LuBiAl<sub>2</sub>O<sub>6</sub> [P4/mmm]; SevenNet-0 (machine-learned potential) (remark: without LO-TO splitting); highest phonon wavenumber at q = 0 (without LO–TO splitting) 791 cm⁻¹
In<sub>3</sub>AlP<sub>4</sub> [P-43m], under biaxial strain of +1.2% in the (001) plane; r2SCAN (remark: without LO-TO splitting); highest phonon wavenumber at q = 0 (without LO–TO splitting) 388 cm⁻¹
TiTaRu<sub>2</sub> [Fm-3m], at 6 GPa; revPBE (remark: without LO-TO splitting); highest phonon wavenumber at q = 0 (without LO–TO splitting) 228 cm⁻¹
B1 vanadium carbide; SCAN (remark: without LO-TO splitting); highest phonon wavenumber at q = 0 (without LO–TO splitting) 520 cm⁻¹